Simulation summary

Task: estimate the DFT-PBEsol result for the point defect v_N^0 (site 4 of 6) in K2CdN12 in No. 12 (45-atom cell).
Answer: total spin moment m_s of the cell 1 Bohr magnetons and largest local spin magnetic moment μ_spin 0.159 Bohr magnetons

Q: What does HISS give for the point defect v_S^0 (next to 2 Mo and 1 Ta) in ZrTa2MoS8 in No. 25 (24-atom cell)?
A: The total spin moment m_s of the cell is 2.271 Bohr magnetons and the largest local spin magnetic moment μ_spin is 0.404 Bohr magnetons.

Task: estimate the DFT-HSE06 result for the point defect P_Se (site 2 of 2) in Hg4SSe3 in No. 31 (1 in 12) (remark: doubtful).
Answer: total spin moment m_s of the cell 1 Bohr magnetons

Q: What does DFT-r2SCAN give for the point defect P_Te (site 2 of 2) in Ba4SeTe3 in No. 47 (1 in 12)?
A: The total spin moment m_s of the cell is 1 Bohr magnetons.

Q: What does DFT (LDA) give for the point defect Ag_Si in reidite (ZrSiO4) in No. 88 (1 in 4)?
A: The total spin moment m_s of the cell is 1 Bohr magnetons and the largest local spin magnetic moment μ_spin is 0.270 Bohr magnetons.

Q: What does r²SCAN+rVV10 give for the point defect As_S (site 1 of 4) in Li2CoGeS4 in No. 7 (1 in 16)?
A: The total spin moment m_s of the cell is 13 Bohr magnetons and the largest local spin magnetic moment μ_spin is 2.455 Bohr magnetons.

Task: estimate the BEEF-vdW result for the point defect Hf_Sr in cubic SrTiO3 (1 in 8) (remark: doubtful: the moment doesn't fit the electron count, so bands are partly filled on this k-mesh).
Answer: total spin moment m_s of the cell 0.665 Bohr magnetons and largest local spin magnetic moment μ_spin 0.074 Bohr magnetons

Task: estimate the WC result for the point defect Fe_Si in SiO2 in No. 122 (25% Fe).
Answer: total spin moment m_s of the cell 4 Bohr magnetons